At the LAK on r2SCAN geometries level, c-SrTiO3:Ta (Pm-3m) with Ta_Ti on 12.5% of Ti sites, 2.1×10²¹ cm⁻³ (periodic array of neutral dopants, at the undoped r2SCAN lattice, no spin-orbit coupling) (remark: the same calculation in HSE06 missed its lab check; forms that distort the whole host were lower) shows a theoretical change in the band gap on doping (between the host-like band edges) of 0.261 eV.
According to PBEsol (partly with r2SCAN force constants) + T-matrix and Boltzmann transport, P_i in cubic In2O3 (charge +5, no free-carrier scattering) (remark: the same calculation in r2SCAN missed its lab check on dopants that give free carriers; the defect's scattering is probably a little low; rough, as it's largely extrapolated to long waves; rough, as an atom is too loosely held to be harmonic) has a lattice thermal conductivity at 300 K (1e21 defects/cm³) of 1.61 W/(m K).
At the r²SCAN level, an O atom (bonded to 2 In and 2 Ga; 3.26 Å from the defect) at an O vacancy (charge 0; the missing O was bonded to 2 In and 1 Ga; nearest metals In at 1.6 Å, Ga at 1.6 Å, In at 2.3 Å, In at 3.2 Å and Ga at 3.5 Å) in amorphous In-Ga oxide (In:Ga = 3:1) (remark: such values missed their lab check; a learned potential made the glass) shows a quadrupole coupling C_Q of ¹⁷O of 2.83 MHz and a field-gradient asymmetry η of 0.78.
At the LAK on r2SCAN geometries level, a Zn atom (neighbours O at 1.88 and 1.94 Å; H at 1.66 Å; nearest metal Zn at 2.87 Å; 1.66 Å from the defect) at an O vacancy with one H 3.0 Å away (charge 0; as H on metal; the missing O was bonded to 2 In and 2 Zn; the metals nearest to the vacant site are In at 1.8 Å, Zn at 2.1 Å, Zn at 2.1 Å, Zn at 2.5 Å and Zn at 3.4 Å) in a-In–Ga–Zn–O with cation ratio In:Ga:Zn = 2:1:3 (remark: a learned potential made the glass; the structure isn't a minimum in HSE06; this form is never the stable one in HSE06) shows a net s spin on the atom (in its PAW sphere) of 0.011 electrons, a net p spin on the atom (in its PAW sphere) of 0.026 electrons and a net d spin on the atom (in its PAW sphere) of 0.011 electrons.
According to r2SCAN with HSE06 band edges, interstitial P in Zn2SnO4 in P4122 (remark: a lower state may be missing; a further charge may be stable) has a highest stable charge of 5 e and a lowest stable charge of 0.00 e.
At the r²SCAN level, Ga on Mg's site next to N on O's site in MgO in Fm-3m (charge 0, C4v symmetry, atom: the defect's N, with 1 Ga and 5 Mg as neighbours) shows a single-atom (Einstein) wavenumber (stiffest axis, with all other atoms held) of 660 cm-1, a single-atom (Einstein) wavenumber (middle axis, with all other atoms held) of 583 cm-1 and a single-atom (Einstein) wavenumber (softest axis, with all other atoms held) of 582 cm-1.
At the PBEsol at r2SCAN's lattice level, Ga on Ti's site next to interstitial H in rutile TiO2 in P42/mnm (charge 0, C1 symmetry, local vibrational mode: the 2nd highest of 2, a bend or wag of H across its bond to O) (remark: the perfect host has unstable modes in r2SCAN) shows a harmonic wavenumber of 1017 cm-1.
According to DD-PBE0 on HSE06 geometries, the (F_O–N_O) defect complex in cubic O3Y2 (charge +1, spin 1/2, about C1 symmetry, nucleus: O with 4 Y at 2.26 to 2.30 Å, 2.95 Å from the atom with the most spin) has an isotropic ¹⁷O hyperfine coupling a of -4.42 MHz, an axial ¹⁷O hyperfine coupling b (A∥ = a + 2b) of -3.62 MHz, a quadrupole coupling eQVzz/h of ¹⁷O of -0.64 MHz and a net spin on the atom (in its Voronoi cell) of 0.020 electrons.
At the HSE06 on r2SCAN+rVV10 geometries level, an isolated slab with 4 metal-atom layers built from bulk ferroelectric Pca21 Hf0.5Zr0.5O2 in the (001) orientation (polar axis c, Hf and Zr in alternate planes, with 2 H2O taken up on each face per 26 Å² cell) (remark: not checked against measurements; includes the effect of the field from its faces' net charge; it may have no barrier to the lower form; only metastable) shows an excess energy per surface area (mean of both faces, relative to the crystal and free H2O at 0 K) of 0.086 J/m² and an energy relative to the bulk monoclinic (P21/c) phase and free H2O at 0 K of 102.8 meV per cation.
At the r²SCAN level, vacancy-assisted Mo migration in Al3Ni2 in P-3m1 (on Ni's site, paired with a vacancy of Ni) shows a Bader charge of Mo (in the lowest state) of -2.61 e, a magnetic moment of Mo (in the lowest state) of 0 μB, a relaxation volume (in the lowest state) of 6.9 Å³, a shortest Mo-Al distance (in the lowest state) of 2.53 Å and a shortest Mo-Ni distance (in the lowest state) of 2.85 Å.
At the LDA level, Ruddlesden-Popper Sr4Ti3O10 with 2 Ba for Sr in 2 formula units (lowest arrangement found, stress-free, space group I4mm, the ideal Ruddlesden-Popper cell's axes a ≤ b, single domain at 0 K and fixed strain) (remark: the same calculation in r2SCAN+rVV10 missed its lab check; functionals disagree over twofold along one direction; functionals disagree on whether it's polar; the cell is polar, so this may be a frozen ferroelectric's response) shows a lowest principal static permittivity of 38.0, a middle principal static permittivity of 281 and a highest principal static permittivity of 281.
According to HSE06-D3//r2SCAN+rVV10, acetic acid adsorbed on fluorinated rutile GeO2(110), with 5.6 terminal F and 5.6 bridging F per nm² (coverage 0.93 per nm², intact) (remark: not checked against measurements; depends on the slab's thickness; at best metastable, as a reacted form is lower in r2SCAN+rVV10) has an adsorption energy (negative if bound) of -0.45 eV.
At the ωB97M-V//ωB97X-D3(BJ) level, Rh(Me-amd)(CO)2(g) + Cl(g) → Rh(CH3NC(CH3)NCH2)(CO)2(g) + HCl(g) (Me-amd: N,N'-dimethylacetamidinate) (remark: this method missed its lab check on activation energies) shows an activation enthalpy at 298 K (from separated reactants, doublet path) of -58.4 kJ/mol.
According to HSE06, N on Ge's site next to a vacancy of Ge in diamond-cubic Ge in Fd-3m (at the measured lattice, charge 0, spin 1/2, about Cs symmetry, nucleus: Ge with 4 Ge at 2.45 to 2.47 Å, 2.47 Å from the atom with the most spin, mean of 2 alike) (remark: probably depends on the cell's size; sensitive to the k-mesh; rough, as it's sensitive to the k-mesh; the isotropic part lacks core polarization) has a principal ⁷³Ge hyperfine value (smallest in size) of -2.98 MHz, a principal ⁷³Ge hyperfine value (middle in size) of -3.87 MHz and a principal ⁷³Ge hyperfine value (largest in size) of -10.7 MHz.
According to ωB97M-V/SMD//B3LYP-D4, the first transition state of Sc-O bond breaking in the wet etching of Sc2O3 by aqueous HF2⁻ (cluster model ScCl2(H2O)-OSc(OH)2(H2O)) (3 further explicit waters, etchant at 1 mol/L, a path on which the metal first binds the new group; at this point: Sc-F forms) has a Sc-O Wiberg bond order (bond to the leaving group) of 0.50, an intrinsic atomic orbital charge on the central Sc of 1.17 e, an intrinsic atomic orbital charge on the leaving O of -0.84 e and a Sc-F Wiberg bond order (forming bond) of 0.04.
At the RPBE//rev-vdW-DF2 level, the surface reaction cyclo[C(CH2CH3)(SiH3)CHCHCHCH](ads) → EtCp(ads) + SiH3(ads) on CoSi2(110) with mixed Co/Si termination (remark: a lower path, on which other bonds change too, may exist; it probably has a faster way to split) shows an activation barrier from the adsorbed reactant of 2.43 eV and an energy of the transition state relative to the gas-phase reactant of 2.27 eV.
At the r2SCAN+rVV10 level, a single Mg adatom on Ta(110) (remark: this method missed its lab check on barriers) shows a hopping diffusion barrier in the easiest direction of 0.091 eV.
According to r2SCAN on r2SCAN+rVV10 geometries, a W atom (bonded to 6 Cl, and to O of the surface) of intact adsorbed WCl6 on amorphous HfO2 surface at a coverage of 6.7 OH per nm² (coverage 0.84 per nm²) (remark: one small patch, and a learned potential made the glass; at best metastable, as a reacted form is lower; a bond of the surface opens; less sure, as electrons probably drifted into a level that the hole pulls down) has a Bader charge of W (with the core hole, counting its charge) of 2.22 e and an adsorbate's gain of Bader electrons with the core hole (which overstates the charge transfer) of 0.37.
According to TASK, defect complex of C_O and H near the interface of amorphous SiO2 on amorphous InGaZnO4 (1.2 Å into the amorphous SiO2 from interface 1) (remark: one site in one model; a metastable level in HSE06; includes a wider rearrangement of the stack; an unsure charge correction; its depth differs with its charge; the same calculation in HSE06 missed its lab check) has a transition level above valence band of amorphous InGaZnO4 (+2/+1) of 0.56 eV.
At the r2SCAN+rVV10 level, a shorted metal-ferroelectric-metal structure of Pca2_1 ZrO2(001) with W(110) as top and bottom electrodes (8 cation planes thick, bcc W strained to fit the film, abrupt single-domain model, polarization counted from cubic fluorite, with 1/2 O added for each outermost cation at its top interface, polarized away from the top interface, at the interface that the polarization points toward) (remark: not checked against measurements) shows a distance from the film's outermost cations to the electrode's first plane of 2.56 Å, a buckling of the electrode's first plane of 0.35 Å, a Bader charge of the nearer half of the electrode of 0.05 e/nm², a mean Bader charge of the film's outermost O of -1.26 e and a greatest height of the film's O beyond its outermost cations of 0.92 Å.
At the transition-state theory on r2SCAN+rVV10 with RPBE's prefactor level, a single Ag adatom at a close-packed step of fcc Co(100) (remark: this method missed its lab check on barriers) shows a rate per path of descending the step by a hop (25 °C) of 1900 s⁻¹, a rate per path of descending the step by a hop (100 °C) of 120000 s⁻¹, a rate per path of descending the step by a hop (250 °C) of 1.4e+07 s⁻¹ and a rate per path of descending the step by a hop (400 °C) of 1.9e+08 s⁻¹.
According to rev-vdW-DF2, adsorbed CC(O)O on Rh(100) (remark: this method missed its lab check) has a formation energy (against CH4(g), H2O(g) and H2(g)) of 3.10 eV.
According to GGA-PBEsol, wurtzite-structure GaN containing 8.33 at.% magnesium and 8.33 at.% hafnium relative to total cations ((0001) film at -2% biaxial strain, one quasi-random Ga40Mg4Hf4N48 cell, lowest unconstrained path found for polarization reversal in 48 formula units) (remark: not checked against measurements) has a switching barrier of 105.8 meV per formula unit.
At the PBEsol on r2SCAN geometries level, Au_Si in RuSi in Pm-3m (rich limits set by the pure elements or spontaneous vacancies, ignoring other compounds) (remark: not checked against measurements; may not be converged with the cell's size) shows a solution energy (Ru-rich, Au from bulk Au) of 1.90 eV and a solution energy (Si-rich, Au from bulk Au) of 2.82 eV.